First-principles data

Q: What does DFT (r2SCAN) give for Sc$_2$Rh [Fd$\bar{3}$m]?
A: The plasma frequency is 1.47 eV, the rms Fermi velocity is 1.19 ×10⁵ m/s and the resistivity times mean free path is 30.6 ×10⁻¹⁶ Ω m².

Task: estimate the DFT (r2SCAN) result for Pa$_3$Be$_2$Si$_4$ [C2/m].
Answer: plasma frequency 3.12 eV, rms Fermi velocity 2.90 ×10⁵ m/s, resistivity times mean free path 15.8 ×10⁻¹⁶ Ω m², lowest plasma frequency 2.77 eV, highest plasma frequency 3.31 eV and resistivity times mean free path along best axis 14.4 ×10⁻¹⁶ Ω m²

Task: estimate the DFT (r2SCAN) result for Sr$_2$MgNi$_3$Sn$_4$ [P$\bar{4}$m2].
Answer: plasma frequency 4.28 eV, rms Fermi velocity 5.58 ×10⁵ m/s, resistivity times mean free path 15.4 ×10⁻¹⁶ Ω m², lowest plasma frequency 3.29 eV, highest plasma frequency 4.70 eV and resistivity times mean free path along best axis 12.9 ×10⁻¹⁶ Ω m²

Q: What does DFT (r2SCAN) give for Mg4Cu2Ga5 [P2/m]?
A: The plasma frequency is 6.61 eV, the rms Fermi velocity is 9.63 ×10⁵ m/s, the resistivity times mean free path is 11.7 ×10⁻¹⁶ Ω m², the lowest plasma frequency is 5.61 eV, the highest plasma frequency is 7.94 eV and the resistivity times mean free path along best axis is 8.91 ×10⁻¹⁶ Ω m².

Q: What does DFT (r2SCAN) give for BaCuAg [P$\bar{6}$m2]?
A: The plasma frequency is 4.11 eV, the rms Fermi velocity is 6.89 ×10⁵ m/s, the resistivity times mean free path is 21.1 ×10⁻¹⁶ Ω m², the lowest plasma frequency is 3.38 eV, the highest plasma frequency is 4.43 eV and the resistivity times mean free path along best axis is 18.7 ×10⁻¹⁶ Ω m².

Q: What does DFT (r2SCAN) give for Mn$_2$RhIr$_9$ [P4/mmm]?
A: The plasma frequency is 4.69 eV, the rms Fermi velocity is 3.63 ×10⁵ m/s, the resistivity times mean free path is 8.97 ×10⁻¹⁶ Ω m², the lowest plasma frequency is 3.46 eV, the highest plasma frequency is 5.20 eV and the resistivity times mean free path along best axis is 7.52 ×10⁻¹⁶ Ω m².

Q: What does DFT (r2SCAN) give for Ca$_4$Ga$_3$Si [Pmm2]?
A: The plasma frequency is 2.98 eV, the rms Fermi velocity is 4.06 ×10⁵ m/s, the resistivity times mean free path is 24.3 ×10⁻¹⁶ Ω m², the lowest plasma frequency is 1.87 eV, the highest plasma frequency is 3.78 eV and the resistivity times mean free path along best axis is 17.4 ×10⁻¹⁶ Ω m².

Task: estimate the DFT (r2SCAN) result for Sc2MgPd2Zn2 [C2/m].
Answer: plasma frequency 4.25 eV, rms Fermi velocity 4.70 ×10⁵ m/s, resistivity times mean free path 13.7 ×10⁻¹⁶ Ω m², lowest plasma frequency 3.58 eV, highest plasma frequency 4.79 eV and resistivity times mean free path along best axis 11.2 ×10⁻¹⁶ Ω m²